First-principles data

| Formula | System | Theory | Remark | Share of the named motion in the band [%] |
|---|---|---|---|---|
| alpha-cristobalite SiO2 (101) surface carrying 4.9 × 10¹⁴ single silanols/cm² | band of the wag of CH2 bonded to two C (mixed with the bend of CH bonded to two C and Ir; C-C stretch of CH2 bonded to two C; the higher in wavenumber of 2 such; one mode per cell) at the reacting site after the step O-H* + Ir(MeCp)(chd) → O-Ir(chd)* + MeCpH (chd = 1,3-cyclohexadiene), 1.6 nm² per periodic cell | r2SCAN+rVV10 | the product may have lower forms | 45 |